compound, symmetry, functional, result
Y2PbSi, Amm2, GGA-PBEsol, bulk modulus B 78 GPa
Ta4Al2CN, P312, r²SCAN, enthalpy of formation -0.7 eV per atom